Calculated properties

r²SCAN+rVV10 gives the reaction PH3(g) → PH2* + H* (dissociative adsorption; PH2 goes to the Si atom and H to the Ge atom) at neighbouring atoms of two dimers in one row (bare Si and bare Ge) on clean Si(001)-2×1 (2.36 nm² cell) (remark: this method missed its lab check on barriers; a state with two lone dangling bonds may have a lower, spin-polarized form) a ΔE‡ (from the adsorbed state) of 0.58 eV, an apparent activation energy (TS relative to the separated reactants) of -0.69 eV and a reverse barrier of 1.12 eV. rev-vdW-DF2//r²SCAN+rVV10 gives the etch step Cl2(g) → Cl (on a further Si) + Cl (on a further Si), with the surface's Si-Si and Si-Si and Si-H parted (the first reaction of Cl2 near the Si-Si back bond of (*Si)2SiCl2; once the site has reacted with 1 HCl) on Si(111), with one H on each top Si atom (1.15 nm² cell) (remark: r2SCAN+rVV10 missed its lab check on barriers; another bond may react more easily) a barrier height measured from the adsorbed state of 0.54 eV, an energy of the transition state relative to the isolated reactants of 0.27 eV, a reverse barrier of 1.24 eV and an overall barrier (largest rise from any state to a later one) of 0.54 eV. r²SCAN+rVV10 gives the reaction O-H* + SiMe3(NEt2) → O-SiMe2(NEt2)* + CH4 (first ligand exchange) on amorphous SiO₂ with 4.1 OH groups per square nanometer (in-plane supercell area 1.45 nm²) (remark: this method missed its lab check on barriers; one patch of a glass that a learned potential made) a ΔE‡ (from the adsorbed state) of 1.53 eV, an apparent activation energy (TS relative to the separated reactants) of 0.47 eV, a reverse barrier from the adsorbed products of 2.44 eV and an overall energy barrier including desorption (largest rise from any state to a later one) of 1.53 eV. HSE06-D3(BJ)//r²SCAN+rVV10 gives the reaction triazole → C2H2N3* + H* (by N-H scission; triazole = 1,2,4-triazole) on amorphous Al₂O₃ surface bearing 7.2 OH groups per nm² (in-plane cell area 1.11 nm²) (remark: r2SCAN+rVV10 missed its lab check on barriers; includes a surface proton's move; one patch of a glass that a learned potential made; other bonds change too; the slab has a lower form) a barrier height measured from the adsorbed state of 0.86 eV.